Simulation summary

| formula | case | theory | remark | result |
|---|---|---|---|---|
| (001)-oriented fluorinated monoclinic HfO2 with 7.6 bridging F per nm² | recoil ejection of HfF2 from the surface, outward-normal kick to the whole HfF2 group incl. shared ligands, 4 Hf-O and 2 F-Hf bonds to the surface, Hf 1.13 Å below the highest atom, 1.06 nm² cell, 0 K | r²SCAN+rVV10 on r²SCAN geometries | not checked against measurements | ΔE for removal of neutral HfF2 to infinity (all atoms frozen) 18.12 eV |
| surface obtained by adding 1.5 O atoms per nm² to bare Cu(111) | recoil ejection of O from the surface, outermost O atom with 3 O-Cu bonds to the surface, recoil along the outward surface normal, 0.66 nm² cell, 0 K | RPBE on r²SCAN geometries | the same calculation in r2SCAN missed its lab check on differences between elements' cohesive energies | unrelaxed removal energy of neutral O (all atoms fixed) 4.19 eV |
| reconstructed a-Al2O3 surface with OH, further modified with 0.9 HCl per nm² | recoil ejection of Cl from the surface, Cl atom 0.34 Å below the topmost atom, with 1 Cl-Al bond to the surface, recoil along the outward surface normal, 1.11 nm² cell, 0 K | HSE06 on r²SCAN geometries | not checked against measurements; a learned potential made the glass | unrelaxed removal energy of neutral Cl (all atoms fixed) 5.46 eV |
| surface of amorphous InGaZnO4, initially bare, with 1.7 HCl per nm² added | recoil ejection of Cl from the surface, Cl atom 0.61 Å below the topmost atom, with 1 Cl-Ga bond to the surface, recoil along the outward surface normal, 1.16 nm² cell, 0 K | RPBE on r²SCAN geometries | not checked against measurements; a learned potential made the glass | unrelaxed removal energy of neutral Cl (all atoms fixed) 3.95 eV |
| surface obtained by adding 1.3 N atoms per nm² to bare Mo(100) | recoil ejection of MoN from the surface, kick along the outward normal to the group MoN as a whole with ligands that it shared with its neighbours, which has 9 Mo-Mo and 4 N-Mo bonds to the surface and whose Mo lies 0.60 Å below the highest atom, 0.79 nm² cell at 0 K | r2SCAN | this method missed its lab check on differences between elements' cohesive energies; r2SCAN probably overstates the slab's magnetism | ΔE for removal of neutral MoN to infinity (all atoms frozen) 11.02 eV |
| surface obtained by adding 10.9 H atoms per nm² to bare Al(111) | recoil ejection of AlH from the surface, outward-normal kick to the whole AlH group, 3 Al-Al and 3 Al-H bonds to the surface, Al 1.58 Å below the highest atom, 0.83 nm² cell, 0 K | PBEsol on r²SCAN geometries | the same calculation in r2SCAN missed its lab check on differences between elements' cohesive energies | ΔE for removal of neutral AlH to infinity (all atoms frozen) 4.52 eV |
| H-terminated Si(111) (initially one H per surface Si) with 7.8 H atoms per nm² replaced by I | recoil ejection of SiI from the surface, whole SiI group kicked along the outward surface normal, 3 Si–Si bonds to the surface, group's Si atom 2.45 Å below the topmost atom, 1.15 nm² cell, 0 K | r2SCAN | this method missed its lab check on differences between elements' cohesive energies | ΔE for removal of neutral SiI to infinity (all atoms frozen) 5.62 eV |
| initially clean asymmetric-dimer Ge(100)-p(2×2) with F added to a coverage of 12.5 × 10¹⁴ atoms/cm² | recoil ejection of F from the surface, fluorine at the very top of the slab, attached through 1 F–Ge bond, recoiling perpendicularly outward, 0 K, 1.28 nm² cell | r²SCAN+rVV10 on r²SCAN geometries | the same calculation in r2SCAN missed its lab check on differences between elements' cohesive energies | unrelaxed removal energy of neutral F (all atoms fixed) 4.96 eV |